Computed values

[r²SCAN+rVV10] C₃₂H₂₈N₆NiO₄ (space group P1̄): E_form = -0.1 eV atom⁻¹
[r²SCAN] BaSrGa₂ (space group P4/mmm): E_form = -0.4 eV atom⁻¹
[r²SCAN] LaAuAl (space group P-6m2): E_form = -0.8 eV atom⁻¹
[r²SCAN] Hf₆Fe₂N (space group P2₁/c): E_form = -0.4 eV atom⁻¹
[r²SCAN+rVV10] C₇H₁₀F₆O₃ (space group P2₁): E_form = -0.9 eV atom⁻¹
[r²SCAN] W2Cr3Fe (space group R-3m): E_form = 0.2 eV atom⁻¹
[r²SCAN+U] CeVF₆ (space group C2/m): E_form = -3.8 eV atom⁻¹
[r²SCAN] CaFe₂PN (space group Cmcm): E_form = -0.8 eV atom⁻¹
[r²SCAN] Y₃Au₄Si₄ (space group Immm): E_form = -0.8 eV atom⁻¹
[r²SCAN] SmCuIn (space group P6̄2m): E_form = -0.5 eV atom⁻¹
[r²SCAN] Y₃Rh₃Ga (space group Cmcm): E_form = -0.9 eV atom⁻¹
[r²SCAN] Ba₄Cu₃TiO₉ (space group Pm3̄n): E_form = -2.3 eV atom⁻¹
[r²SCAN+U] UMoO₄ (space group Cmmm): E_form = -2.9 eV atom⁻¹
[r²SCAN] CuIn (space group C2/m): E_form = 0.0 eV atom⁻¹
[r²SCAN] ScNi₂Ir (space group P4/mmm): E_form = -0.5 eV atom⁻¹
[r²SCAN] Nb2V3Fe (space group P63/mmc): E_form = -0.1 eV atom⁻¹
[r²SCAN] Zr₄C₂BiSb (space group P6̄m2): E_form = -0.8 eV atom⁻¹
[r²SCAN] W₂Si (space group I4/mcm): E_form = -0.1 eV atom⁻¹
[r²SCAN] Mg₂Pd₃Ag₂ (space group R3̄m): E_form = -0.4 eV atom⁻¹
[r²SCAN+U] Cs₂Ni₃CoF₁₂ (space group C2/m): E_form = -2.4 eV atom⁻¹
[r²SCAN] Ca2Ag3ZnSn4 (space group P-4m2): E_form = -0.3 eV atom⁻¹
[r²SCAN] Sr₂Pd₃Ag (space group P6₃/mmc): E_form = -0.5 eV atom⁻¹
[r²SCAN] NbV₂W (space group Fm3̄m): E_form = 0.0 eV atom⁻¹
[r²SCAN] Zr₃C₂ (space group C2/m): E_form = -0.9 eV atom⁻¹